Calculated properties

r²SCAN+rVV10 predicts that orthorhombic Ba2PtS3 (barium platinum sulfide) [Immm] has a spin polarisation of current of -7 %. r²SCAN+rVV10 predicts that monoclinic COSCl2 [P21/c] has a field gradient Vzz (S) of -29.1 ×10²¹ V/m², a field gradient's asymmetry (S) of 0.97, a quadrupole coupling size (S) of 48.8 MHz and a highest NQR line (S) of 28.0 MHz. HSE06 predicts that tetragonal Na5Er4Si4O16F [I-4] (remark: 4f levels left out) has a theoretical band gap of 6.73 eV. r2SCAN predicts that monoclinic BaCu2F8 (barium copper fluoride) [C2] has a field gradient Vzz (Ba) of -4.64 ×10²¹ V/m², a field gradient's asymmetry (Ba) of 0.05, a quadrupole coupling size (Ba) of 26.5 MHz, a highest NQR line (Ba) of 13.2 MHz, a field gradient Vzz (Cu) of -25.7 ×10²¹ V/m² and a field gradient's asymmetry (Cu) of 0.03. r²SCAN+U+rVV10 shifted to the HSE06 gap gives orthorhombic KVCl5 (potassium vanadium chloride) [Imm2] a refractive index at 589 nm (along a) of 1.88, a refractive index at 589 nm (along b) of 1.84 and a refractive index at 589 nm (along c) of 1.78. r2SCAN gives Nb2P5 [Pnma] an elastic constant (C11) of 296 GPa, an elastic constant (C12) of 109 GPa, an elastic constant (C13) of 80.3 GPa, an elastic constant (C22) of 208 GPa, an elastic constant (C23) of 71.0 GPa and an elastic constant (C33) of 320 GPa. r²SCAN+rVV10 gives Sr2AlSiP [P21/m] an electrons per atom (filled shells, Al 3p) of 2.1, an electrons per atom (filled shells, Si 3p) of 3.7, a band centre from the valence band top (filled shells, Si 3p) of -1.46 eV, an electrons per atom (filled shells, P 3p) of 4.6 and a band centre from the valence band top (filled shells, P 3p) of -1.98 eV. r²SCAN+rVV10 gives monoclinic K3Bi2InS6 (potassium bismuth indium sulfide) [C2/m] a volume of 25.8 Å³ per atom.